First-principles data

Compound & Space group & Case & Method & Remark & Result \\
\hline
Ca3CuN2O & P4/mmm & +3% uniaxial strain along [001] & r2SCAN+D3(BJ) & - & volume 14.9 Å³/atom \\
C$_{8}$H$_{6}$N$_{2}$O$_{2}$Se$_{4}$ & P$\bar{1}$ & - & PBEsol+D3(BJ) & doubtful: it includes the strain energy of another functional's geometry & formation energy -0.07 eV/atom \\
Ru$_{5}$CoAl$_{6}$ & Cmmm & - & vdW-DF3-opt1 & - & density of states within about 0.4 eV of the Fermi level 0.727 states/eV per atom \\
C$_{14}$H$_{24}$N$_{2}$NiO$_{15}$P$_{4}$ & C2/c & - & rVV10 & - & lattice constant a 18.84 Å; lattice constant b 17.62 Å; lattice constant c 7.242 Å; density 1.894 g/cm³; mean distance to the nearest neighbour 1.182 Å; β of the conventional cell 110.3 ° \\